First-principles data

10 um 3C-C with 2E15/cm3 doping / Quantum ESPRESSO (PBE) / reverse breakdown voltage VBR 2110 V / electron drift velocity at breakdown 1.72 10⁷ cm/s / hole ionization threshold 6.30 eV
12-µm-thick zinc-blende BP drift layer with a doping concentration of 2×10¹⁵ cm⁻³ / Quantum ESPRESSO (PBE) / reverse breakdown voltage VBR 459 V / E_crit 0.614 MV/cm / field at which an electron creates 10⁴ electron–hole pairs per centimetre travelled 0.762 MV/cm / electron drift velocity at breakdown 1.34 10⁷ cm/s
20-µm-thick zinc-blende SiC drift layer with a doping concentration of 7×10¹⁵ cm⁻³ / VASP (PBE) / reverse breakdown voltage VBR 490 V / E_crit 1.09 MV/cm / field at which an electron creates 10⁴ electron–hole pairs per centimetre travelled 1.08 MV/cm